DFT results

PET-MAD-S 1.6 (machine-learned potential) predicts that a (001)-oriented AgZn4 surface in C2/m, no. 12 (5.5 Å thick film) has an E_surf of 0.98 J/m².
DFT (r2SCAN) predicts that a (100)-oriented UCuC2 surface in P4/nmm, no. 129 (5.2 Å thick film) (remark: doubtful) has a workfunction of 3.13 eV.
DFT (PBEsol) predicts that CsKSr2STe2 in Cm, no. 8 has a cell volume per atom of 38.7 Å3/atom.
hybrid DFT (HSE06) predicts that Co_{Re} in ReSTe in I-4m2, no. 119 (1 out of 8) (remark: doubtful: it includes the strain energy of another functional's geometry) has a substitution energy of 1.51 eV.
DFT (PBEsol) predicts that TiBi2 in I4/mcm (remark: without LO-TO splitting) has a maximum zone-center phonon frequency (no LO-TO splitting) of 231 cm-1.
hybrid DFT (HSE06) gives the (110) surface of Ni4Zn in I4/m (7.8 Å film) (remark: doubtful: the cells may be in different spin or electronic states, so their differences needn't come from the stated change) a workfunction of 4.28 eV.
rev-vdW-DF2+SOC gives a (100)-oriented Co4Ni surface in C2/m, no. 12 (3.5 Å thick film) a D(E) averaged from about 0.2 eV below to about 0.2 eV above EF of 1.309 states/eV per atom, a highest spin magnetic moment among all atomic sites of 1.763 μB and a largest single-atom μ_orb (magnitude) of 0.104 μB.
DFT (r2SCAN) gives Sb_{Ru} (site 1 of 2) in nine-layer rhombohedral barium ruthenium trioxide (1 out of 6) a cell parameter a of 5.786 angstrom, a c of 21.85 angstrom, an average distance from the dopant site to its 6 nearest neighbors of 1.997 angstrom and a ΔV/V (per-atom volumes) of 2.583 %.
hybrid DFT (HSE06) predicts that a (100)-oriented NaCaClBr2 surface in Cmcm, no. 63 (4.1 Å thick film) has an ionisation energy of 7.60 eV.
hybrid DFT (HSE06) gives a (10-11)-cut slab of Pd7Ag2 (thickness ≈ 11 Å, indexed as {311} in the underlying cubic cell, Au substituted for the outermost Ag) a theoretical band gap of 0.00 eV.
Experimentally, bulk MoIr (Pmma) has a band gap of 0 eV (a metal, no gap). SCAN+rVV10 gives a (110)-oriented MoIr surface in P4/mmm, no. 123 (9.7 Å thick film) a theoretical band gap of 0.00 eV.
r2SCAN+rVV10 gives a (11-20)-oriented CuZnTe2 surface in P3m1, no. 156 (6.2 Å thick film) (remark: doubtful: it includes the strain energy of another functional's geometry) an E_surf of 0.52 J/m².
DFT (r2SCAN) gives P_{N} (next to 2 Ga and 2 In) in ordered In0.25Ga0.75N in Pmm2, no. 25 (1 out of 16) a substitution energy of 1.75 eV.
DFT (r2SCAN) gives Tl_{Al} in TiNi2Al in P6_3/mmc, no. 194 (1 out of 8) a D(E) averaged from about 0.4 eV below to about 0.4 eV above EF of 0.637 states/eV per atom.
DFT (LDA) predicts that Fe6Co4PdNi in P4mm has a D(E) averaged from about 0.4 eV below to about 0.4 eV above EF of 1.000 states/eV per atom, a spin polarization near EF of -62.38 % and a highest spin magnetic moment among all atomic sites of 2.838 μB.
DFT (PBEsol) gives W6Nb5MoPt4 in I-42m, no. 121 (remark: doubtful) a ΔE_mix vs. P-4m2 W3Mo3Pt2 and P-4m2 W3Nb3Pt2 of 3.255 meV/atom.
r2SCAN+SOC gives TaW4 in I4/m, no. 87 (remark: doubtful: it includes the strain energy of another functional's geometry) a formation energy per atom of -0.08 eV atom⁻¹.
r2SCAN+rVV10 gives C_{N} in KTaN2 in I-42d, no. 122 (1 out of 16) a net magnetic moment of the simulation cell (spin only) of 1 μB and a highest spin magnetic moment among all atomic sites of 0.427 μB.
DFT (r2SCAN) predicts that the (11-20) surface of B5SbAs4 in R3m (3.4 Å film) has a mean nearest-neighbor separation of 1.994 angstrom, a film thickness measured between the outermost atomic centers of 2.534 angstrom and a shortest interatomic contact of 1.963 angstrom.
hybrid DFT (HSE06) predicts that a (100)-oriented ordered Ga0.2Al0.8As0.4Sb0.6 surface in I-4m2, no. 119 (8.4 Å thick film) has an ionisation energy of 5.24 eV.
r2SCAN+D3(BJ) gives AgIBr2 in C2/m, no. 12 a theoretical band gap of 0.68 eV.
hybrid DFT (HSE06) predicts that Ti_{In} in MgAg2InF7 weberite (1 out of 4) (remark: doubtful: it includes the strain energy of another functional's geometry) has a substitution energy of -3.96 eV.
OFR2 gives PbTaNbV2O11 in R3m, no. 160 a cell volume per atom of 15.1 Å3/atom.
DFT (r2SCAN) predicts that neutral V_{Hf} in HfSnO4 in I-4m2, no. 119 (simulation box of 30 atoms) has a net magnetic moment of the simulation cell (spin only) of 4 μB and a highest spin magnetic moment among all atomic sites of 0.683 μB.